DFT results

At the HISS level, P incorporated on the O sublattice in B4 zinc(II) oxide (net spin moment: 1 μB for charge 0, 0 μB for charge -1) shows a generalized coordinate change ΔQ, charge states 0/-1 of 2.31 amu^½ Å and a max. atomic displacement, 0/-1 of 0.16 Å.
According to HISS, the O self-interstitial in o-hafnia in Pca21, No. 29 (net spin moment: 0 μB for charge 0, 1 μB for charge -1) (remark: one charge is never the lowest (negative U)) has a generalized coordinate change ΔQ, charge states 0/-1 of 4.16 amu^½ Å and a max. atomic displacement, 0/-1 of 0.43 Å.
According to DD-r²SCAN, the Al self-interstitial in sapphire (aluminum oxide) (spin magnetic moments of 1 and 0 μB in charge states 0 and -1, respectively, metastable in charge state 0) has a generalized coordinate change ΔQ, charge states 0/-1 of 1.85 amu^½ Å and a max. atomic displacement, 0/-1 of 0.21 Å.
At the DD-r²SCAN level, the S–Ge complex (S_C–Ge_Si) in 4H-silicon carbide (at h-C and h-Si lattice sites, total magnetization 0 μB for q = +2 and 1 μB for q = +1) (remark: the pair isn't bound at some charges) shows a generalized coordinate change ΔQ, charge states +2/+1 of 1.41 amu^½ Å and a max. atomic displacement, +2/+1 of 0.22 Å.
At the DFT (r2SCAN) level, O incorporated on the N sublattice in wurtzite aluminum nitride (net spin moment: 1 μB for charge 0, 0 μB for charge -1) (remark: one charge is never the lowest (negative U)) shows a generalized coordinate change ΔQ, charge states 0/-1 of 3.89 amu^½ Å and a max. atomic displacement, 0/-1 of 0.75 Å.
According to DFT (r2SCAN), the O self-interstitial in ordered Hf0.5Zr0.5O2 in Pc, No. 7 (net spin moment: 1 μB for charge -1, 0 μB for charge -2) (remark: one charge is never the lowest (negative U)) has a generalized coordinate change ΔQ, charge states -1/-2 of 3.31 amu^½ Å and a max. atomic displacement, -1/-2 of 0.30 Å.
At the DD-r²SCAN level, the vacancy–B complex (V_N–B_Si) in β-silicon nitride (3-fold Si-coordinated N site, mean distance 1.73 Å, total magnetic moment 1 μB for q = -1 and 0 μB for q = -2) (remark: one charge is never the lowest (negative U); the pair isn't bound at some charges) shows a generalized coordinate change ΔQ, charge states -1/-2 of 5.71 amu^½ Å and a max. atomic displacement, -1/-2 of 0.83 Å.